Within DFT (r2SCAN), CaSnSiO5 (space group P-1) is found to have a B_0 of 124 GPa.

Within hybrid DFT (HSE06), TcAsP3 (space group P-1) is found to have a calculated smallest direct gap of 1.40 eV.

Within r2SCAN+rVV10 fit to orders, Monte Carlo, CsFeO2 (cesium iron oxide) (space group Ima2) (transition: Néel) is found to have a T_N (fit to magnetic configurations) of 1195 K.

Within DFT (r2SCAN), KLaMg4As4 (potassium lanthanum magnesium arsenide) (space group C2/c) is found to have an enthalpy of formation of -1.04 eV atom⁻¹.

CsNi3S4 (space group P6/mmm) was studied in r2SCAN+rVV10 (remark: the magnetic order is undecided), where its largest local moment equals 0.23 μB, its magnetisation μ_0M equals 0.06 T, its absolute spin polarisation at the Fermi level equals 94 % and its energy of the lowest non-ferromagnetic order relative to the ferromagnetic state equals 1 meV per magnetic atom.

Within DD-r2SCANH with spin-orbit coupling, barium thiosilicate (space group Pnma) is found to have a difference between the lowest direct and fundamental band gaps (E_dir − E_g) in DD-r2SCANH of 0.02 eV.

AcNi2As2 (actinium nickel arsenide) (space group I4/mmm) was studied in BEEF-vdW, where its density ρ equals 8.64 g/cc and its density of states at the Fermi level equals 0.60 per eV per atom.

Within DFT-PBE, K2SrSmH6 (potassium strontium samarium hydride) (space group P4/nmm) (remark: 4f levels left out) is found to have a calculated VBM–CBM gap of 0.00 eV.